Calculated properties

harmonic transition-state theory on rev-vdW-DF2 run on CH3NC(CH3)(O)NCH3* decomposition to Me-amd* and O* over Ru(10-11), Me-amd: N,N'-dimethylacetamidinate (remark: this method missed its lab check on barriers) finished: log10 of the forward rate constant in s⁻¹ (200 °C) = 9.1, log10 of the forward rate constant in s⁻¹ (300 °C) = 9.8, log10 of the forward rate constant in s⁻¹ (400 °C) = 10.3, log10 of the backward rate constant in s⁻¹ (300 °C, per site at unit coverages) = -2.0